First-principles data

[DFT (r2SCAN)] Ruddlesden-Popper Ba2ZrO4: percentage of the positive CTE contribution offset by negative-Grüneisen modes at room temperature (r2SCAN) = 0.00 %, fully quasi-harmonic mean linear thermal expansivity at room temperature computed with r2SCAN = 11.0 10⁻⁶/K, absolute deviation from 5 × 10⁻⁶/K of the average CLTE between 300 and 1000 K, calculated with r²SCAN = 6.11 10⁻⁶/K
[DFT (r2SCAN)] Sc2ZnN [Cmcm, orthorhombic]: total magnetic moment per atom = 0.00 Bohr magnetons per atom